Calculated properties

At the PET-OMAD-S+D3(BJ) (machine-learned potential) level, cubic perovskite CsCaF3 (+3% biaxial strain in the (001) plane) shows a strain energy per atom of 11.78 meV atom⁻¹ and a mean in-plane stress (negative in compression) of 3.319 GPa.
According to EAM (force field), Au2Cu [P-3m1, no. 164] (+1.5% biaxial strain in the (0001) plane, other dimensions held) has a strain energy per atom of 7.965 meV atom⁻¹ and a mean in-plane stress (negative in compression) of 5.342 GPa.
At the PBE+D3(BJ) level, BaMg2Bi2 [P-3m1, no. 164] (+3% biaxial strain in the (0001) plane, other dimensions held) shows a strain energy per atom of 14.88 meV atom⁻¹ and a mean in-plane stress (negative in compression) of 2.263 GPa.
According to MACE-MPA-0 (machine-learned potential), GaAlO3 [R32] (-1.2% biaxial strain in the (11-20) plane) has a strain energy per atom of 3.487 meV atom⁻¹ and a mean in-plane stress (negative in compression) of -5.076 GPa.